Simulation summary

With DFT (r2SCAN), we obtain for a complex of one oxygen vacancy and added NH near the boundary between an amorphous SiO2 film and the underlying amorphous InGaZnO4 (atomistic model 2) (at a depth of 1.2 Å in amorphous InGaZnO4 from interface 1) (remark: one site in one model; the defect moves or rebonds away from this site; a nearby site is lower; a lower structure may be missing; not checked against measurements) an energy gain upon attaching a gas-phase NH radical (E_F − E_VBM = 0 in amorphous InGaZnO4) of 2.27 eV, a binding energy relative to an isolated NH radical (positive if bound) with the Fermi level at midgap of amorphous InGaZnO4 of 3.78 eV and a BE w.r.t. free NH radical (E_F at amorphous InGaZnO4 CB minimum, positive = bound) of 5.29 eV.